Computed values

Calculations on KTaO3 [Pm-3m] with r2SCAN meta-GGA (remark: without LO-TO splitting) yield an ω_max(Γ) of 531 cm-1. Experimentally, it has a highest zone-centre phonon of 838 cm⁻¹ (cubic perovskite, 295 K, infrared reflectance).